Simulation summary

Task: estimate the r2SCAN+U+rVV10 result for the (1-10) face of V₂W₂O₁₁ (#2).
Answer: surface energy 0.4 J/m²

Task: estimate the DFT-PBEsol result for CaY₆ThC₁₀ (#6).
Answer: density 5.36 g/cm³, energy above competing phases 35 meV/atom and states at Fermi level 0.36 per eV per atom

Task: estimate the r2SCAN+U result for Li₂PbW₂TeO₁₂ (#13).
Answer: shear modulus 53 GPa and Young's modulus 136 GPa

Q: What does r2SCAN+rVV10 give for Pb₃W₂Te₇ (#1)?
A: The mean surface energy of the equilibrium shape is 0.31 J/m², the share of the equilibrium shape on its main form of face is 56 %, the flatness of the equilibrium shape is 2.42, the elongation of the equilibrium shape is 1.19 and the formation energy of a 5 nm particle is -0.154 eV per atom.

Q: What does DFT-r2SCAN give for Mn2SbTe (I-42d)?
A: The largest atomic moment is 4.31 μB, the magnetisation is 0.85 T, the size of the spin polarisation at Fermi level is 100 % and the lead of parallel spins over the best other order is 26 meV per magnetic atom.

Q: What does DFT-r2SCAN give for MgGe₃O₇ (#2)?
A: The density is 5.61 g/cm³, the energy above competing phases is 66 meV/atom and the cohesive energy is 5.02 eV/atom.

Q: What does DFT-r2SCAN give for the (210) face of ordered In₀.₇₅Al₀.₂₅P (#215)?
A: The surface energy is 1.0 J/m².

Q: What does DFT-r2SCAN give for Zn₃SeS₂ (#44)?
A: The density is 4.56 g/cm³, the energy above competing phases is 6 meV/atom and the cohesive energy is 3.07 eV/atom.

Task: estimate the DFT-r2SCAN result for NaTi₂W₄Bi₂ (#139).
Answer: volume 20 Å³ per atom

Q: What does DFT-r2SCAN give for Al₂Si₃₄C₃₅O (#6)?
A: The shear modulus is 193 GPa and the Young's modulus is 449 GPa.

Task: estimate the the study of a defect (r2SCAN, against HSE06's band edges, with one trapped carrier's self-interaction removed) result for P_S in ordered ZnSe₀.₅S₀.₅ (#115).
Answer: defect's formation energy in mid-gap, under the growth that favours it 0.50 eV

Task: estimate the DFT-HSE06 result for RbSbS3 (Pbcm).
Answer: calculated band gap 2.1 eV

Task: estimate the DFT-r2SCAN result for LiNbO3-type MgSnO₃.
Answer: density 5.70 g/cm³, energy above competing phases 6 meV/atom and cohesive energy 5.01 eV/atom

Task: estimate the DFT-r2SCAN result for TiNbCuZnGa₄ (#123).
Answer: shear modulus 80 GPa and Young's modulus 200 GPa

Task: estimate the DFT-r2SCAN result for neutral V_O in TaNb₂₉O₃₁ (#75) (O-rich regime).
Answer: defect formation energy 0.7 eV

Q: What does the study of adsorption in HSE06 (starting from r2SCAN's structures) give for the (001) surface of Ge2Si (Imma)?
A: The adsorption energy of S by HSE06 is -0.67 eV.